Simulation summary

r2SCAN+D3(BJ) predicts that SrSb2O4 in C2/m has a lowest zone-center optical phonon frequency (negative if imaginary) of 38.44 1/cm.
DFT (PBEsol) gives Mg₂SSe in #115 a lowest zone-center optical phonon frequency (negative if imaginary) of 96.49 1/cm, a lattice thermal conductivity (κ_xx + κ_yy + κ_zz)/3 at 300 K of 15.07 W/(m K), a phonon thermal conductivity perpendicular to the c-axis at 300 K of 16.26 W/(m K), a phonon thermal conductivity along the c-axis at 300 K of 12.69 W/(m K) and an isotropic average of the lattice thermal conductivity tensor at 300 K in the absence of isotopic disorder of 15.96 W/(m K).
r2SCAN meta-GGA predicts that Li3UO4 in I4/mmm (+3% uniaxial strain along [100]) (remark: doubtful) has a lowest zone-center optical phonon frequency (negative if imaginary) of 112.2 1/cm.
DFT (PBEsol) predicts that BaPb2SnTe4 in P2/m has a lowest zone-center optical phonon frequency (negative if imaginary) of -28.65 1/cm.